tetragonal CaCu2Si8O20 in P-421c
functional: r2SCAN shifted to the HSE06 gap
E_onset (direct absorption, α = 1/μm): 3.32 eV
theoretical absorption onset energy minus bandgap: 0.00 eV
E_onset (direct absorption, α = 10/μm): 3.37 eV
coefficient of direct absorption for 589 nm light: 0.00 per μm
ideal solar conversion efficiency of a 0.5 micron thick PV cell without phonon-assisted absorption: 2.1 %